DFT results

We ran HSE06+D3(BJ) on a neutral Se vacancy (site 4 of 5) in Ti2Sn2SSe7 (space group P1) (36-atom cell, from the pure elements) (remark: doubtful: it includes the strain energy of another functional's geometry) and found that its formation energy E_f is 0.87 eV.